Simulation summary

reaction Al(N(CH3)2)2(EtCp)* → Al(N(CH3)2)(EtCp)* + N(CH3)2* on Al-terminated Ni2Al3(10-11) | optB88-vdW//rev-vdW-DF2 (remark: the same calculation in rev-vdW-DF2 missed its lab check; an adsorbate's ring lies on the surface, and has nearly left its metal; the barrier may be far too high, as the path may not begin at the reactant's lowest pose) | activation energy (Ea) relative to the adsorbed reactant state 0.85 eV
a-InGaZnO (In:Ga:Zn = 1:4:1) with one O atom replaced by Cl, O site whose first coordination shell was Zn, Zn, Ga and In at 1.96, 1.98, 2.02 and 2.17 Å, respectively | DD-PBE0 (remark: a learned potential made the glass; not checked against measurements; one site in one model) | Fermi level, counted upwards from the conduction band minimum, at which the ion takes two electrons and parts into a neutral O vacancy and a distant ion (charge +1) -0.07 eV
the gas-phase oxidative addition TaHCp2 + SiH4 → TaH2(SiH3)Cp2 | PBE0-D3(BJ)//ωB97X-D3(BJ) (remark: the same calculation in ωB97M-V missed its lab check on transition metals' reaction enthalpies; strong spin-orbit coupling is left out) | 298 K reaction enthalpy -154.6 kJ/mol
titanium nitride in Fm-3m, beryllium diffusing by the vacancy mechanism, occupying the N lattice site, associated with a missing N atom | r2SCAN | Bader atomic charge of beryllium in the transition-state configuration -0.26 e | transition-state beryllium magnetic moment 0 μ_B | defect relaxation volume in the saddle-point configuration 9.4 Å^3 | minimum Be-N distance at the transition state 1.66 Å
Mg3CdTe4 in P-43m, In on Mg's site, an ordered alloy | DD-RSH-CAM | closest indium–tellurium distance, charge state -1 3.00 Å | In displacement from the ideal lattice site, charge state -1 1.89 Å
MgO in Fm-3m, Gd on Mg's site, charge +1 | HSE06 (partly with r2SCAN force constants) + T-matrix (remark: not checked against measurements; the defect's scattering is probably a little low; a charged defect's resonance can depend on the cell's size) | lowest resonance frequency of phonon scattering from scattering phase shifts, sharp and broad resonances alike 4.0 THz
a layer of atomic O on the Si/Ti-terminated TiSi(210) surface, axes b < c < a, 5.1 O atoms/nm² | RPBE on rescaled rev-vdW-DF2 geometries (remark: the same calculation in rev-vdW-DF2 missed its lab check on pure metals) | integral adsorption energy per O atom relative to gaseous H2O − H2, negative if exothermic -1.11 eV
anatase TiO2 co-doped with 2 Y and 1 W on Ti sites per 16 formula units, lowest-energy config. found, stress σ = 0, s.g. P1, ideal anatase axes a ≤ b | LDA (remark: the same calculation in r2SCAN+rVV10 missed its lab check; the cell is polar, so this may be a frozen ferroelectric's response) | soft phonon frequency for polarization along a 245 cm^-1 | soft phonon frequency for polarization along b 249 cm^-1 | soft phonon frequency for polarization along c 287 cm^-1 | soft-mode share of the a-axis lattice permittivity 0.25 | soft-mode fraction of the ionic dielectric tensor component ε_ion,bb 0.41 | soft-mode share of the c-axis lattice permittivity 0.10
AlH(CH3) adsorbate on the Al/Ni-terminated NiAl(110) surface carrying 3.0 C2H5C5H4 per nm², A = 1.64 nm² | rev-vdW-DF2 (remark: an adsorbed state may be short-lived) | adsorbate net charge from Bader charge analysis 0.50 e | work function shift upon adsorption -0.09 eV | highest harmonic wavenumber of the adsorbate 3002 cm^-1
a single Ag adatom on Re(0001) | PBEsol (remark: the same calculation in r2SCAN+rVV10 missed its lab check on metal adatoms) | atomic adsorption energy with respect to the isolated atom (negative means binding) -2.982 eV
Aurivillius-phase strontium bismuth tantalate in Cmc21, Ag_Bi | r2SCAN with HSE06 band edges (remark: such peaks were too low in GaN) | peak photon energy emitted if electron capture by the 0 charge state is radiative 0.90 eV
gas-phase dissociation ZrPh(OMe)3 → ZrPh(OMe)2 + OCH3 | ωB97M-V//ωB97X-D3(BJ) (remark: not checked against measurements) | bond dissociation energy at 0 K 5.04 eV
CH3CCHCCH2* on Al-terminated RuAl(100) precovered with 7.4 Al*/nm², A = 1.07 nm² | RPBE//rev-vdW-DF2 (remark: the same calculation in rev-vdW-DF2 missed its lab check on clean surfaces) | formation energy (reference species: CH4(g), H2(g)) 6.36 eV | coverage-induced change in adsorption energy from the clean surface (positive if weaker) 0.13 eV
a-In-Ga-O (cation ratio In:Ga = 1:1), O atom (bonded to 2 In and 1 Ga; 3.80 Å from the defect) at an O vacancy (charge 0; the missing O was bonded to 2 In and 2 Ga; nearest metals Ga at 1.3 Å, In at 1.9 Å, In at 2.2 Å, Ga at 2.6 Å and Ga at 3.6 Å) | HSE06 on r2SCAN geometries (remark: such values missed their lab check; a learned potential made the glass) | NQCC C_Q for ¹⁷O 3.66 MHz
the reaction Ru(Me-amd)2(CO)2* → Ru(CH3NC(CH3)NCH2)(Me-amd)(CO)2* + H* on Ru(10-15) precovered with 1.8 Me-amd per nm², 1.69 nm² cell, Me-amd: N,N'-dimethylacetamidinate | harmonic transition-state theory on RPBE//rev-vdW-DF2 (remark: may be too fast, as any rise to the separated fragments isn't counted; the reactant is unbound in this method, so this means little) | log10 of the rate constant of the forward reaction in s⁻¹ at 200 °C 6.6 | log10 of the rate constant of the forward reaction in s⁻¹ at 300 °C 7.8 | log10 of the rate constant of the forward reaction in s⁻¹ at 400 °C 8.6
gas-phase insertion MoH2(EtCp)2 + SiH2 → MoH(EtCp)2(SiH3) | ωB97M-V//ωB97X-D3(BJ) (remark: this method missed its lab check on activation energies) | enthalpy of the singlet transition state for step 2 of 2 relative to the separated reactants at 298 K -75.4 kJ/mol
4H-silicon carbide, V_Si–N_C, C_h–Si_k site pair, total magnetization 1 μ_B (q = 0) and 2 μ_B (q = -1) | r2SCAN (remark: may be a broken-symmetry spin state) | mass-weighted atomic displacement between the relaxed 0 and -1 charge states 0.62 amu^½ Å | largest atom displacement on changing charge state, 0/-1 0.06 Å
atomic H adsorbed on Al/Sc-terminated Al3Sc(111) precovered with 5.2 I per nm², 1.16 nm² cell | RPBE//rev-vdW-DF2 (remark: the same calculation in rev-vdW-DF2 missed its lab check on clean surfaces) | formation energy referenced to gas-phase H2 -0.17 eV | coverage-induced change in adsorption energy from the clean surface (positive if weaker) 0.13 eV
an O vacancy with added 2 F near the interface of amorphous Al2O3 on β-Ga2O3(-201), 1.1 Å into the β-Ga2O3 from interface 1 | HSE06 (remark: one site in one model; includes a wider rearrangement of the stack; not checked against measurements) | passivation reaction energy (negative if exothermic) exchanging atoms with F2 molecules (Fermi level at mid-gap of β-Ga2O3) -5.10 eV | passivation reaction energy (negative if exothermic) from 2 HF, releasing H2 (Fermi level at mid-gap of β-Ga2O3) 0.71 eV
a-In-Zn-O (cation ratio In:Zn = 2:1), H atom (neighbours In at 1.74 Å (which has 3 O), In at 2.30 Å (4 O); nearest O at 2.74 and 2.82 Å) at an O vacancy holding one H (charge -1; as H on metal; the missing O was bonded to 3 In; nearest metals In at 1.8 Å, In at 2.1 Å, In at 2.7 Å, In at 3.5 Å and In at 3.6 Å) | r2SCAN (remark: such values missed their lab check, which had only other elements; a learned potential made the glass; it may ionize in a larger cell; metals trap two of the electrons, and in HSE06 such forms are almost never as stable as charge +1) | ²H NMR quadrupolar coupling parameter C_Q 0.067 MHz | electric field gradient asymmetry parameter 0.08
zincite (zinc oxide), Br_O, charge state +1, free-carrier scattering neglected, defect concentration 1 × 10²⁰ cm⁻³, directionally averaged | PBEsol (partly with r2SCAN force constants) + T-matrix and Boltzmann transport (remark: the same calculation in r2SCAN missed its lab check on dopants that give free carriers; the defect's scattering is probably a little low) | phonon thermal conductivity at room temperature with defect-induced force-constant changes but no mass difference 34.2 W/(m K)
oxidation of the Si–Ge bond in the SiGe cluster model SiF3-Ge(GeH3)3 by HO2⁻ in water, 3 more waters included explicitly, 1 mol dm⁻³ etchant, oxidation proceeds stepwise | ωB97M-V/C-PCM//B3LYP-D4 (remark: this method missed its lab check) | relative Gibbs energy of the pre-reactive complex (25 °C, separated reactants as zero) 23.2 kJ/mol | ΔG(separated reactants → intermediate adduct) at 25 °C -63.5 kJ/mol | relative Gibbs energy of TS2 at 25 °C (forming Ge–O, breaking Si–Ge and O–O, transferring H, separated reactants = 0) -29.3 kJ/mol | ΔG of the product complex vs. separated reactants (25 °C) -519.5 kJ/mol
CO adsorption complex on clean Ni(100), undissociated, 1.04 molecules/nm² | r2SCAN+rVV10 | distortion energy of the surface on adsorption 0.04 eV | ΔE_def of the adsorbate 0.26 eV | ΔE_int of the deformed adsorbate and slab -2.45 eV | non-local van der Waals contribution to the adsorption energy -0.17 eV | ΔZPVE upon adsorption 0.03 eV | highest harmonic vibrational frequency of the adsorbate 1672 cm^-1
bare Co(0001), surface Co atom (bonded to 9 Co, and to Mo of the adsorbate; level with the adsorbate-free surface's top heavy atom; one of 2 alike) beside the adsorbed product of the step MoCl3* → MoCl2* + Cl* (earlier: MoCl5 dissociates at its bond to Cl, then the fragment gives Cl to the face), coverage 1.19 per nm² | r2SCAN ΔSCF on r2SCAN+rVV10 geometries (remark: its lab check passed, but had no case like this; its calibration, in a metal, may not carry over; the product may have lower forms; about the mean of a spin-split line) | Co 2p3/2 BE (vs. EF, one-point calibration to experiment) 778.68 eV